hexagonal Mg2NbTe2 (space group P63/mmc)
functional: PBE+D3(BJ)
density: 5.576 g/cm³
mean distance to the nearest neighbour: 2.766 Å
lattice constant a: 4.625 Å
lattice constant c: 12.75 Å
mean distance from the Nb site to its 6 nearest neighbours: 3.071 Å

Ru2PtAgAl (space group I4mm)
functional: PBEsol
density: 12.34 g/cm³
mean distance to the nearest neighbour: 2.611 Å
lattice constant a: 2.861 Å
lattice constant c: 17.50 Å
mean distance from the Ag site to its 8 nearest neighbours: 2.828 Å

trigonal Ga4TeSe2S (space group P3m1)
functional: PBE+D3(BJ)
density: 4.902 g/cm³
mean distance to the nearest neighbour: 2.473 Å
lattice constant a: 3.818 Å
lattice constant c: 16.01 Å
mean distance from the Ga site to its 4 nearest neighbours: 2.491 Å

SbAgF4 (space group R-3m)
functional: PBE
density: 5.369 g/cm³
mean distance to the nearest neighbour: 2.324 Å
lattice constant a: 4.089 Å
lattice constant c: 19.58 Å
mean distance from the Sb site to its 8 nearest neighbours: 2.353 Å

hexagonal Laves phase Be2V
functional: PBEsol
density: 4.024 g/cm³
mean distance to the nearest neighbour: 2.254 Å
lattice constant a: 4.337 Å
lattice constant c: 6.989 Å
mean distance from the V site to its 16 nearest neighbours: 2.557 Å
measured: density 3.8 g/cm³, a = 4.39, c = 7.13 Å (MgZn2 type (C14))

Y3InAlN5 (space group Cm)
functional: r2SCAN
density: 5.942 g/cm³
mean distance to the nearest neighbour: 2.145 Å
lattice constant a: 10.33 Å
lattice constant b: 4.774 Å
lattice constant c: 7.194 Å
β of the conventional cell: 131.1 °

Pb2ZrHfO6 (space group R3m)
functional: PBE
density: 8.735 g/cm³
mean distance to the nearest neighbour: 2.126 Å
lattice constant a: 5.906 Å
lattice constant c: 14.73 Å
mean distance from the Hf site to its 6 nearest neighbours: 2.102 Å

monoclinic NbSn3S4Se4 (space group Pm)
functional: PBE+D3(BJ)
density: 5.159 g/cm³
mean distance to the nearest neighbour: 2.527 Å
lattice constant a: 6.706 Å
lattice constant b: 3.634 Å
lattice constant c: 11.91 Å
β of the conventional cell: 97.89 °

1T-PtSe2 (space group P-3m1)
functional: r2SCAN+rVV10
density: 9.188 g/cm³
mean distance to the nearest neighbour: 2.517 Å
lattice constant a: 3.734 Å
lattice constant c: 5.285 Å
mean distance from the Se site to its 3 nearest neighbours: 2.517 Å
measured: density 9.53 g/cm³, a = 3.724, c = 5.062 Å (trigonal, C6)

monoclinic Y2TaAsO8 (space group Cm)
functional: PBE
density: 6.247 g/cm³
mean distance to the nearest neighbour: 1.950 Å
lattice constant a: 14.77 Å
lattice constant b: 3.807 Å
lattice constant c: 5.321 Å
β of the conventional cell: 93.56 °

SrPd2Ge2 (space group I4/mmm)
functional: PBEsol
density: 7.605 g/cm³
mean distance to the nearest neighbour: 2.677 Å
lattice constant a: 4.360 Å
lattice constant c: 10.24 Å
mean distance from the Pd site to its 4 nearest neighbours: 2.507 Å
measured: a = 4.42, c = 10.104 Å (ThCr2Si2 type, X-ray powder diffraction)

Ca2AlTaO6 (space group P4/mmm)
functional: PBEsol
density: 5.531 g/cm³
mean distance to the nearest neighbour: 2.033 Å
lattice constant a: 3.871 Å
lattice constant c: 7.695 Å
mean distance from the Ca site to its 12 nearest neighbours: 2.746 Å